First-principles data

## La$_{2}$O$_{7}$Si$_{2}$ (space group P2$_{1}$/m)
DFT (PBEsol) results
remark: doubtful: two programs disagree under PBEsol
mean electron effective mass: 0.72 m_e